a photovoltaic cell's simulation (drift-diffusion, with HSE06's gap and AMSET on r2SCAN's bands) predicts that monoclinic SbSe2 in C2/m, No. 12 has a cell efficiency in sunlight of 11.5 %, a fill factor in sunlight of 70 %, a short-circuit current per watt in sunlight of 335 mA/W and an open-circuit voltage in sunlight of 0.49 V.